Computed values

Ga₂B₃N₃P₂ [Cm], at p = 5 GPa; rVV10; hole effective mass (harmonic mean over directions) 0.381 m_0
HfTi3O8 [P2/m], -1.5% biaxial strain in the (100) plane; PBE+U; hole effective mass (harmonic mean over directions) 2.475 m_0
ZnSiN₂ [P3m1], -1% strain applied along the [0001] axis; PBE; hole effective mass (harmonic mean over directions) 0.601 m_0; total energy per atom referenced to zero strain 1.284 meV/atom; σ (uniaxial, tension positive) -3.449 GPa
Li₂AsPS₆ [Cm], +1% equibiaxial strain in (100); PBE+SOC; hole effective mass (harmonic mean over directions) 1.123 m_0
Sn₄S₂TeSe [Pm], +2.4% biaxial strain in (001), no Poisson relaxation; optB88-vdW; hole effective mass (harmonic mean over directions) 1.244 m_0
LiCaHGeO4 [P21], on the lattice of LiCaHSiO4; rSCAN; hole effective mass (harmonic mean over directions) 1.753 m_0
magnesium sulfide (MgS) [P6₃mc], +3% equibiaxial strain in (0001); r²SCAN+D4; hole effective mass (harmonic mean over directions) 0.713 m_0
Mg₂Zn₂Si₄P₃N₅ [P1], -1% strain applied along the [100] axis; PBE; hole effective mass (harmonic mean over directions) 1.612 m_0; total energy per atom referenced to zero strain 1.044 meV/atom; σ (uniaxial, tension positive) -2.409 GPa
Sn₃S₄Se₂, free-standing 2D crystal, uniaxially strained in-plane by +1.5%, normal to a shortest lattice vector; PBEsol; hole effective mass (harmonic mean over directions) 0.387 m_0; total energy per atom referenced to zero strain 1.627 meV/atom; uniaxial stress (tension positive) 0.979 N/m
Re₂O₄Cl₅ [P1], +1.5% biaxial strain in (001), no Poisson relaxation; r²SCAN+rVV10 (remark: doubtful); hole effective mass (harmonic mean over directions) 5.768 m_0
Cs2S3 [Cmc21]; r²SCAN+rVV10; hole effective mass (harmonic mean over directions) 3.190 m_0
HfSi₂N₄ [Pm], at p = 10 GPa; PBEsol; hole effective mass (harmonic mean over directions) 1.452 m_0
SnSi3O8 [Immm]; r²SCAN+rVV10; hole effective mass (harmonic mean over directions) 1.339 m_0
Zn₂SnSiO₆ [R3]; PBEsol; hole effective mass (harmonic mean over directions) 2.801 m_0
lithium iodide (LiI) [P6₃mc], -0.75% equibiaxial strain in (0001); PBEsol; hole effective mass (harmonic mean over directions) 0.884 m_0; total energy per atom referenced to zero strain 0.260 meV/atom; mean in-plane stress σ∥ (positive = tensile) -0.175 GPa
barium potassium sulfide (BaK₂S₂) [P-3m1], +1% strain applied along the [11-20] axis; WC (remark: doubtful); hole effective mass (harmonic mean over directions) 2.463 m_0
ordered MoS₁.₂₅Se₀.₇₅ [Pm]; GFN1-xTB (tight binding); hole effective mass (harmonic mean over directions) 1.713 m_0
γ-P₃N₅, -1.2% equibiaxial strain in (001); LDA (remark: doubtful); hole effective mass (harmonic mean over directions) 0.990 m_0
manganese telluride (MnTe) [Cmc2₁], +1.5% [010] uniaxial strain, lateral dimensions fixed; PBEsol (remark: doubtful); hole effective mass (harmonic mean over directions) 1.433 m_0 [lab value: MnTe (hexagonal, P63/mmc): hole mass 0.35 m_e (single crystal, 2.5e+17 carriers per cm³, 100 K, p-type, from thermopower and resistivity)]
monoclinic InSe; PBEsol+D3(BJ); hole effective mass (harmonic mean over directions) 0.269 m_0 [lab value: InSe (γ, R3m): hole mass 0.73 m_e (in the basal plane, photoluminescence)]
HgZrCO [P3m1]; mBJ; hole effective mass (harmonic mean over directions) 1.545 m_0
tin telluride (SnTe), free-standing 2D crystal; GLLB-SC (remark: doubtful); hole effective mass (harmonic mean over directions) 0.051 m_0
BaFCl [P4/nmm], -1.5% biaxial strain in (100), no Poisson relaxation; PBEsol; hole effective mass (harmonic mean over directions) 1.313 m_0; mean in-plane stress σ∥ (positive = tensile) -1.826 GPa
Mg₂PCl [P-6m2]; LDA (remark: doubtful); hole effective mass (harmonic mean over directions) 0.619 m_0